DFT results

triclinic zinc tantalum oxide (ZnTaO₃) (P1̄) | the Bethe-Salpeter equation (on r2SCAN's bands) | separation of the lowest singlet from the first that isn't dark 0.000 meV | separation of the first bright exciton from the lowest singlet 0.000 meV